First-principles data

With r2SCAN+U, we obtain for trigonal IrNiCs₂O₆ [P-3m1] an electron density of states mass of 17 m_e, an effective density of conduction states at 300 K of 1.7e+21 per cm³, a distance to the next conduction band of its spin of 0.00 eV, a hole mass of 6.9 m_e, a hole density of states mass of 8.1 m_e and an effective density of valence states at 300 K of 5.7e+20 per cm³. With r²SCAN, we obtain for orthorhombic InRu₆V₅ [Immm] a mean Bader basin volume (V) of 9.4 Å³, a mean Bader basin volume (Ru) of 17.7 Å³ and a mean Bader basin volume (In) of 14.2 Å³.